Computed values

formula, case, functional, remark, thermochemical threshold energy at 0 K [eV]
electron-impact dissociative attachment of SnCl3(O2CH) gas forming SnCl2(O2CH) and Cl⁻, -, B2GP-PLYP-D3(BJ)//ωB97X-D3(BJ), not checked against measurements, -0.06
gas-phase dissociative ionization e⁻ + InH2(NEt2) → InH2⁺ + NEt2 + 2 e⁻, -, ωB97M-V//ωB97X-D3(BJ), not checked against measurements, 9.31
gas-phase dissociative electron attachment e⁻ + GaMe2(vinyl) → GaMe(vinyl)⁻ + CH3, -, B2GP-PLYP-D3(BJ)//ωB97X-D3(BJ), not checked against measurements, 2.12
reaction BH(OH)(g) + e⁻ → B(OH)⁺(g) + H⁻(g) + e⁻, -, CCSD(T)//ωB97X-D3(BJ), not checked against measurements, 11.30
gas-phase dissociative electron attachment e⁻ + IrCp(CO)(SMe2) → IrCp(CO)⁻ + Me2S, -, PBE0-D3(BJ)//ωB97X-D3(BJ), not checked against measurements, 0.64
gas-phase dissociative ionization e⁻ + AlEt2 → AlEt⁺ + C2H5 + 2 e⁻, -, r²SCAN-D4//ωB97X-D3(BJ), not checked against measurements, 9.01
gas-phase ion-pair formation e⁻ + FeCp(CO)2 → Fe(CO)2⁺ + Cp⁻ + e⁻, -, B2GP-PLYP-D3(BJ)//ωB97X-D3(BJ), not checked against measurements; spin-contaminated, 8.99
reaction C3F3(g) + e⁻ → CFCCF⁺(g) + F⁻(g) + e⁻, parent molecule: trifluoropropargyl radical, PBE0-D3(BJ)//ωB97X-D3(BJ), not checked against measurements, 10.38
gas-phase dissociative ionization e⁻ + SeMe(SMe) → Se(SMe)⁺ + CH3 + 2 e⁻, -, PBE0-D3(BJ)//ωB97X-D3(BJ), not checked against measurements, 10.77
the gas-phase dissociative electron attachment e⁻ + Li(allyl) → Li⁻ + allyl, -, PBE0-D3(BJ)//ωB97X-D3(BJ), not checked against measurements, 1.52
electron-impact dissociative attachment of InCl(OH) gas forming In(OH) and Cl⁻, -, PBE0-D3(BJ)//ωB97X-D3(BJ), not checked against measurements, -1.44
Hf⁺ + NCO⁻ ion-pair channel in electron collisions with gas-phase Hf(NCO), -, ωB97M-V//ωB97X-D3(BJ), not checked against measurements; spin-contaminated; an atom's spin-orbit lowering may be too small, 8.21